First-principles data

Compound	Case	Method	Shortest nonbonded distance from adsorbate O to surface In [Å]	Largest change in C-O bond length on adsorption [Å]
CO2 adsorbed on the clean InP(110) surface	not dissociated, surface concentration 0.68E14 cm-2	r2SCAN+rVV10	2.96	0.002